## a-TiO2 with a surface OH coverage of 4.1 per nm², reaction MoCl5 → MoCl4* + Cl* at a full inhibitor layer of butylphosphonic acid (bound by BuPO3H2 + OH* → PC4H10O3* + H2O; 3.4 per nm²), supercell area of 1.46 nm²
HSE06-D3(BJ)//r²SCAN+rVV10 results
remark: not checked against measurements; a higher saddle may lie on the way; an unconfirmed saddle; one patch of a glass that a learned potential made
TS energy relative to separated reactants: 0.46 eV
reaction barrier from the adsorbed state: 1.37 eV
change in transition-state energy due to the inhibitor (inhibited − uninhibited, most favorable site on each): 2.03 eV

## reaction Ru(Me-amd)* + O* → Ru(CH3NC(CH3)NCH2)* + OH* on Ru(0001), Me-amd: N,N'-dimethylacetamidinate
rev-vdW-DF2 results
remark: this method missed its lab check; the barrier may be too low, as DFT didn't follow the whole path
activation energy relative to the separately adsorbed reactants: 1.67 eV

## amorphous InGaZnO4 (a-InGaZnO4), O atom (bonded to 1 In, 1 Ga and 1 Zn; 3.26 Å from the defect) at an O vacancy (charge +2; the missing O was bonded to 2 In, 1 Ga and 1 Zn; nearest metals Ga at 2.1 Å, In at 2.4 Å, Zn at 2.6 Å, In at 2.8 Å and Zn at 3.2 Å)
r2SCAN results
remark: not checked against measurements; a learned potential made the glass; includes a lasting rearrangement of the glass; without the cell's charged background, about 0.2 eV higher per unit of positive charge; with the core hole its sign may differ
initial-state O 1s binding energy relative to the average for oxygen in the defect-free film: -0.11 eV
O 1s binding energy shift in the initial-state approximation, relative to the same atom without the defect: 0.34 eV

## gas-phase reaction Hf(CH3O)3Cp + Si(NH2)4 → Hf(CH3O)2(NH2)Cp + Si(NH2)3(OCH3), second reactant: a molecular model of an amino group; surface modeled: silicon nitride
ωB97M-V//ωB97X-D3(BJ) results
remark: not checked against measurements; another of the model's groups binds in the highest saddle, which may lie too low
ΔHTS (298 K, singlet, step 1 of 2, vs. separated reactants): -58.4 kJ mol⁻¹